{"formula": "LaRh2Ga2", "sg": "P4/nmm", "xc": "r²SCAN+rVV10", "average volume per atom [Å³/atom]": 18.6}
{"formula": "Tb5O4I3Cl4", "sg": "P3", "xc": "r²SCAN+rVV10", "theoretical density [g/cm^3]": 5.45, "ΔE vs. competing phases [meV atom⁻¹]": 36}
{"formula": "TiCuGeAs", "sg": "P4/nmm", "xc": "r²SCAN", "average volume per atom [Å³/atom]": 15.2}
{"formula": "RbGeF3", "sg": "Amm2", "xc": "r²SCAN", "remark": "without LO-TO splitting", "highest Γ-point phonon frequency [1/cm]": 493}
{"formula": "RbLaTa2O7", "sg": "P4/mmm", "xc": "r²SCAN", "remark": "without LO-TO splitting", "highest Γ-point phonon frequency [1/cm]": 930}
{"formula": "K4WGeP4", "sg": "I222", "xc": "r²SCAN+rVV10", "average volume per atom [Å³/atom]": 29.1}
{"formula": "Ba(ClO2)2", "sg": "C2/m", "xc": "r²SCAN, of the electrons alone, at long wavelengths", "birefringence Δn": 0.289, "RI": 1.759}
{"formula": "ZnBeF4", "sg": "I41/a", "xc": "r²SCAN", "calculated energy band gap [eV]": 6.15}
{"formula": "ScTaTcIr", "sg": "Pmma", "xc": "r²SCAN", "average volume per atom [Å³/atom]": 16.3}
{"formula": "Y(NH2)3", "sg": "P63/m", "xc": "HSE", "calculated energy band gap [eV]": 4.12}
{"formula": "NaGa2", "sg": "P4/nmm", "xc": "GGA-PBE", "formation energy per atom [eV per atom]": -0.11}
{"formula": "LiZn2InO4", "sg": "Pc", "xc": "r²SCAN", "average volume per atom [Å³/atom]": 12.3}
{"formula": "NbS2Cl2", "sg": "C2/m", "xc": "vdW-DF3-opt2", "calculated energy band gap [eV]": 1.30, "lab value": "band gap 1.89 eV (single crystal, 298 K, indirect, optical absorption)"}
{"formula": "GaF", "sg": "P4/nmm", "xc": "r²SCAN+rVV10", "average volume per atom [Å³/atom]": 15.2}
{"formula": "As4O7", "sg": "R-3m", "xc": "r²SCAN+D4", "total magnetic moment per atom [Bohr magnetons per atom]": 0.00}
{"formula": "RbMoO3F", "sg": "P2_1", "xc": "HSE", "calculated lowest direct bandgap [eV]": 4.57}